{"compound": "NF3/monolayer WS2, freestanding", "system": "intact molecule, surface coverage 0.72 nm^-2", "method": "ωB97M-V//r²SCAN+rVV10", "remark": "not checked against measurements", "adsorption energy (negative if bound) [eV]": -0.19}